Computed values

TaRuB in No. 51, (311) surface plane; DFT (r2SCAN); adsorption energy E_ads of F at the r2SCAN level -2.182 eV
MnCo5Ga6 in Immm, (123) surface; DFT (r2SCAN); adsorption energy E_ads of F at the r2SCAN level -0.74 eV
Ta2NbC2 in No. 166, (01-15) surface plane, slab: large; DFT (r2SCAN); adsorption energy E_ads of F at the r2SCAN level -2.019 eV
HfTi2Tc in No. 71; DFT (r2SCAN); adsorption energy E_ads of F at the r2SCAN level -3.178 eV
UAl2Ge in No. 123, (001) surface plane; DFT (r2SCAN); adsorption energy E_ads of F at the r2SCAN level -2.336 eV
AlB2-type TaB2, (10-11) surface plane; DFT (r2SCAN); adsorption energy E_ads of F at the r2SCAN level -1.168 eV
DyCu4Ag in No. 216, (111) surface plane; DFT (r2SCAN); adsorption energy E_ads of F at the r2SCAN level -2.212 eV
Nb4SiC3 MAX phase, (10-10) surface plane; DFT (r2SCAN); adsorption energy E_ads of F at the r2SCAN level -1.926 eV